Computed values

Crystal; Symmetry; System; Functional; Remark; Result
I2La2Pb; R-3m; +0.5% (001) biaxial strain; r2SCAN+rVV10; -; "harmonic mean of the directional hole effective masses 0.626 m0; energy relative to the unstrained structure 0.336 meV/atom; average in-plane stress (tensile positive) 0.319 GPa"
Fe13Ge3; Pm-3m; uniaxial strain ε = -0.75% along [110]; DFT-r2SCAN; -; magnetic moment 2.09 μB/atom
LiLa2RuO6; C2/m; -1.2% biaxial strain in the (001) plane; PBEsol+DMFT; -; calculated band gap 0.90 eV
cubic PbTiO3; Pm-3m; -; TASK; -; median of the energy distribution of optical transitions 6.589 eV
MoCrSb4; Cm; +2.4% biaxial strain in the (001) plane; DFT-r2SCAN; -; "lattice parameter a 10.37 Å; b lattice parameter 3.801 Å; unit cell dimension c 8.173 Å; mass density 7.782 g cm⁻³; nearest-neighbor distance averaged over all atoms 2.813 Å; shortest Cr nearest-neighbour distance 2.755 Å"
Ir2Pd3RuSi3; Amm2; fixed RuPd3Ni2Si3 cell; LAK; -; electronic density of states near the Fermi level (within about 0.2 eV) 0.458 states/eV per atom
SnPtS4; P3m1; -2% biaxial strain in the (0001) plane; B3LYP; -; calculated minimum direct band gap 2.771 eV
Cs2FH4In; P4/mmm; -; DFT-HSE06; -; E_form -0.63 eV per atom
Se4SnW; Cm; -; optB88-vdW; doubtful: it includes the strain energy of another functional's geometry; E_form -0.21 eV per atom
ordered Hg0.25Zn0.75S0.5Se0.5; Pmm2; -; DFT-PBEsol; without LO-TO splitting; top zone-centre optical mode 299 cm^-1
O9Pb3SnTiZr; Cm; (010) in-plane biaxial strain of -1.5%, no out-of-plane cell relaxation; DFT-PBEsol; -; "harmonic mean of the directional hole effective masses 0.633 m0; energy relative to the unstrained structure 6.022 meV/atom; average in-plane stress (tensile positive) -4.484 GPa"
V3W3Sb2; R32; -; PBEsol+DMFT; -; "largest long-lived d-shell local moment in the paramagnetic state 0.198 μ_B; maximum instantaneous local moment of a d shell 1.861 μ_B; mass enhancement factor 1.185"
CuMoP2Se6; C2; -; B3PW91; -; calculated band gap 1.50 eV
Ni12MgSi3; P4/mmm; -; BEEF-vdW; -; "electronic density of states near the Fermi level (within about 0.4 eV) 0.886 states/eV per atom; spin polarisation near the Fermi level -16.34 %; highest spin magnetic moment among all atomic sites 0.261 μ_B"
Co2NiW; P4/mmm; -; SevenNet-0 (machine-learned potential); -; "c44 114.2 GPa; Poisson's ratio (Voigt–Reuss–Hill average) 0.349; polycrystalline longitudinal sound velocity 5.472 km s⁻¹; polycrystalline shear wave velocity 2.634 km s⁻¹; Debye temperature from elastic constants 387.4 K"
C7H4BrNO; P2_1; 2 GPa; HSE06+D3; -; calculated minimum direct band gap 3.559 eV
Cl6CrMgRb; P312; AFM stacking of FM (0001) layers; DFT-PBEsol; -; atomic volume 27.5 Å³/atom
Hf2PtS6; P-3m1; -; HSE06+D3(BJ); -; me* 0.53 m0
PbSSeSr; R3m; -; B1WC; -; calculated band gap 2.31 eV
Ag4HfSc3; I4/mmm; I4/mmm site ordering, fraction of unlike pairs = 42%; r2SCAN+SOC; doubtful: it includes the strain energy of another functional's geometry; ΔE relative to the P4/mmm configuration 1.134 meV/atom
Sr4PdCu3; Pmm2; -; DFT-PBEsol; -; electronic density of states near the Fermi level (within about 0.2 eV) 0.493 states/eV per atom
AsB2Ga2In2Sb5; Pmm2; 1.5 GPa; DFT (LDA); -; electronic density of states near the Fermi level (within about 0.4 eV) 0.054 states/eV per atom
Ga3SbSe2Te4; Pm; -; MACE-MPA-0+D3(BJ) (machine-learned potential); doubtful: it relaxed to a cell whose proportions differ from the given one's by over 8%; atomic volume 26.2 Å³/atom
ordered Cu2HgSi0.5Ge0.5S2Se2; P1; -; DFT-HSE06; -; longest Hg bond length in the first coordination shell 2.666 Å
SrSnS3; Cmcm; -; HSE12+SOC; -; calculated band gap 1.48 eV
AuBGeS4; I-4; -; vdW-DF-cx; -; harmonic mean of the directional hole effective masses 1.153 m0
WCuNi6; P4/mmm; -; EAM (force field); -; "c44 126.6 GPa; Poisson's ratio (Voigt–Reuss–Hill average) 0.359; polycrystalline longitudinal sound velocity 4.894 km s⁻¹; polycrystalline shear wave velocity 2.292 km s⁻¹; Debye temperature from elastic constants 341.3 K"
KNbS2; P-6m2; -; PET-OMat-S (machine-learned potential); -; min. optical phonon freq. at Γ (imag. as negative) 110.1 cm^-1
LuO3V perovskite; -; 15 GPa; DFT-r2SCAN; -; atomic volume 10.3 Å³/atom
CdCsF5Rb2; Immm; -0.75% (100) biaxial strain; HLE17; -; calculated band gap 6.25 eV
ordered Rb0.5Na0.5CuH2; F-43m; -; DFT-HSE06; -; calculated band gap 2.58 eV
Cu3Pb; Pmmn; -; PET-OMat-S (machine-learned potential); without LO-TO splitting; top zone-centre optical mode 211 cm^-1